When the fragmentation of an adsorbed star-shaped C4 cluster into adsorbed CCC and a carbon adatom on silicon-terminated CoSi2(111) (star-C4: three bare carbon atoms around a fourth) is calculated with harmonic transition-state theory on r²SCAN+rVV10//rev-vdW-DF2 (remark: the same calculation in rev-vdW-DF2 missed its lab check on barriers; the surface itself rearranges; a lower minimum than the products' lies just after the saddle), the log10 of the reverse rate constant in s⁻¹ at 300 °C, per site at unit coverages is 3.3.
We ran harmonic transition-state theory on r²SCAN+rVV10//rev-vdW-DF2 on the reaction MoO(NH3)* → Mo(NH2)(OH)* on Mo/N-terminated β-Mo2N(001) (remark: the same calculation in rev-vdW-DF2 missed its lab check on barriers; the program warned about an electronic state) and found that its log10 of the reverse rate constant in s⁻¹ at 300 °C is -0.4.
We ran harmonic transition-state theory on optB88-vdW//rev-vdW-DF2 on *CH3 decomposition to *CH2 + *H over Ir(111) already covered by 7.8 CH3/nm² (slab area 1.03 × 10⁻¹⁴ cm² per cell) (remark: the same calculation in rev-vdW-DF2 missed its lab check on clean surfaces' barriers; the layer rearranges into a higher form than its reference, and a lower one may exist; an adsorbed state may be short-lived) and found that its log10 of the reverse rate constant in s⁻¹ at 300 °C, per site at unit coverages is 10.6.
When the elementary step TiF4* + AlCl2* → AlCl2F* + TiF3* on the Al-terminated (110) surface of γ-TiAl is calculated with harmonic transition-state theory on r²SCAN+rVV10//rev-vdW-DF2 (remark: the same calculation in rev-vdW-DF2 missed its lab check on barriers; the energy of spin polarization is rev-vdW-DF2's; the slab's lower magnetic state isn't used), the log10 of the reverse rate constant in s⁻¹ at 300 °C, per site at unit coverages is 12.3.
When the bond scission O3(a) → O2(a) + O(a) on Ru(0001) with an ethylbenzene adlayer of 1.3 molecules/nm² (1.59 nm² cell, PhEt: ethylbenzene) is calculated with harmonic transition-state theory on optB88-vdW//rev-vdW-DF2 (remark: the same calculation in rev-vdW-DF2 missed its lab check on clean surfaces' barriers; an adsorbed state may be short-lived; no saddle, as the path falls straight to the products; may be too fast, as any rise to the separated fragments isn't counted; a reactant or product has no intact minimum), the log10 of the reverse rate constant in s⁻¹ at 300 °C, per site at unit coverages is -14.1.
When SiI2OCH(CH3)2* → CH3CH(CH3)O* + SiI2* on TiSi2(021) (C49, Si-term., a < c < b) is calculated with harmonic transition-state theory on rev-vdW-DF2 (remark: this method missed its lab check on barriers; an adsorbate has partly split), the log10 of the reverse rate constant in s⁻¹ at 300 °C, per site at unit coverages is 4.7.
We ran harmonic transition-state theory on r²SCAN+rVV10//rev-vdW-DF2 on the reaction Al(acac)(CH3)* → Al(acac)* + CH3* on Al-terminated θ-CuAl2(001) precovered with 10.9 O per nm² (1.46 nm² cell, acac: acetylacetonate) (remark: the same calculation in rev-vdW-DF2 missed its lab check on clean surfaces' barriers; the surface itself rearranges; the layer rearranges into a lower form than its reference; an adsorbed state may be short-lived; the layer has a lower arrangement that the search missed; the barrier may be too high, as the path starts above the reactants' lowest state; counts from the reactant's rearranged layer; the top may be too high, as its layer is in a higher form than the reactant's; may include a further rebuilding of the surface; the path may rise further; only an estimate, as no saddle converged) and found that its log10 of the reverse rate constant in s⁻¹ at 300 °C, per site at unit coverages is -6.0.
When dissociation of adsorbed WO2Cl into WOCl* and O* on Si-terminated t-WSi2(112) (tetragonal) is calculated with harmonic transition-state theory on rev-vdW-DF2 (remark: this method missed its lab check on barriers; the surface itself rearranges; the saddle has no imaginary mode on a rigid slab), the log10 of the reverse rate constant in s⁻¹ at 300 °C, per site at unit coverages is 3.4.
When the reaction SiH3F* → SiH2F* + H* on Si-terminated hexagonal MoSi2(10-11) is calculated with harmonic transition-state theory on r²SCAN+rVV10//rev-vdW-DF2 (remark: the same calculation in rev-vdW-DF2 missed its lab check on barriers; the surface itself rearranges; a pose with a barely broken bond is lower; the saddle is mainly another motion than the bond's breaking), the log10 of the reverse rate constant in s⁻¹ at 300 °C, per site at unit coverages is 1.6.
When SiCl4* → SiCl3* + Cl* on Mo(321) is calculated with harmonic transition-state theory on RPBE//rev-vdW-DF2 (remark: further bonds break past the saddle), the log10 of the reverse rate constant in s⁻¹ at 300 °C, per site at unit coverages is -4.9 and the log10 of the reaction probability per incident gas molecule at 300 °C is -5.8.
When CH3CH2CH2CH3* → CH3CH2CH2CH2* + H* on Rh(111) is calculated with harmonic transition-state theory on RPBE//rev-vdW-DF2, the log10 of the reverse rate constant in s⁻¹ at 300 °C, per site at unit coverages is 9.0 and the log10 of the reaction probability per incident gas molecule at 300 °C is -13.1.
When the reaction NH2* + O* → NH* + OH* on Si-terminated Mo3Si(110) is calculated with harmonic transition-state theory on RPBE//rev-vdW-DF2, the log10 of the reverse rate constant in s⁻¹ at 300 °C, per site at unit coverages is 8.5.
We ran harmonic transition-state theory on r²SCAN+rVV10//rev-vdW-DF2 on CH3NCH_ads → CH2NCH_ads + H_ads on silicon-terminated NiSi2(111) (remark: the same calculation in rev-vdW-DF2 missed its lab check on barriers; the surface itself rearranges) and found that its log10 of the reverse rate constant in s⁻¹ at 300 °C, per site at unit coverages is 6.2.
We ran harmonic transition-state theory on RPBE//rev-vdW-DF2 on the reaction SiClI3* → SiClI2* + I* on Si-terminated TaSi2(10-12) (remark: the surface itself rearranges) and found that its log10 of the reverse rate constant in s⁻¹ at 300 °C, per site at unit coverages is 1.1.
When the reaction Al(CH3CH(CH2)CH3)2(Cp)* → Al(CH3CH(CH2)CH3)2* + (Cp)* on Al-terminated Al3Ti(110) is calculated with harmonic transition-state theory on RPBE//rev-vdW-DF2, the log10 of the reverse rate constant in s⁻¹ at 300 °C, per site at unit coverages is 1.6 and the log10 of the reaction probability per incident gas molecule at 300 °C is -15.0.
When the surface dissociation step AlFI* + * → AlF* + I* on Al/Co-terminated CoAl(110) is calculated with harmonic transition-state theory on RPBE//rev-vdW-DF2, the log10 of the reverse rate constant in s⁻¹ at 300 °C, per site at unit coverages is 9.5.
When the reaction CO* → C* + O* on Ni/Si-terminated NiSi(111) precovered with 13.0 Si per nm² (slab area 1.16 × 10⁻¹⁴ cm² per cell) is calculated with harmonic transition-state theory on RPBE//rev-vdW-DF2 (remark: the surface itself rearranges), the log10 of the reverse rate constant in s⁻¹ at 300 °C, per site at unit coverages is -3.7 and the log10 of the reaction probability per incident gas molecule at 300 °C is -14.0.
We ran harmonic transition-state theory on r²SCAN+rVV10//rev-vdW-DF2 on the surface reaction Al(CH3CH(CH2)CH3)3(ads) + ScI3(ads) → Al(CH3CH(CH2)CH3)3I(ads) + ScI2(ads) on Al/Sc-terminated Al3Sc(111) (remark: the same calculation in rev-vdW-DF2 missed its lab check on barriers; an adsorbate has partly split; no saddle, and the path may rise further) and found that its log10 of the reverse rate constant in s⁻¹ at 300 °C, per site at unit coverages is 13.1.
We ran harmonic transition-state theory on rev-vdW-DF2 on the reaction BC* → B* + C* on Ru/Si-terminated CsCl-type RuSi(110) (remark: this method missed its lab check on barriers) and found that its log10 of the reverse rate constant in s⁻¹ at 300 °C, per site at unit coverages is 8.2.